The nearest metal to an H on metal at an O vacancy holding one H (charge -1; with two electrons trapped on metals) in low-density a-InGaZnO₄ (ρ = 5.24 g/cm³) was studied in r2SCAN ΔSCF (remark: not checked against measurements; a learned potential made the glass; without the cell's charged background, about 0.2 eV higher per unit of positive charge; some sites may ionize in a larger cell; most sites are probably less stable than at charge +1), where its Zn 2p BE shift vs. the defect-free film's Zn mean (average of 8 Zn sites) equals 0.06 eV, its lowest shift in Zn 2p core-electron binding energy (ΔCEBE) among 8 zinc sites, measured from the zinc mean in the defect-free film equals -0.53 eV and its Zn 2p BE shift vs. the defect-free film's Zn mean (highest of 8 sites occupied by Zn) equals 0.57 eV.